| Crystal | Symmetry | Theory | Remark | Mixing enthalpy with respect to I4/mcm SrRuO<sub>3</sub> and I4/mcm SrTiO<sub>3</sub> [meV atom⁻¹] |
|---|---|---|---|---|
| Sr2TiRuO6 | I4/m | DFT (PBE) | doubtful: the cell and its end members may not have kept one structure | -20.88 |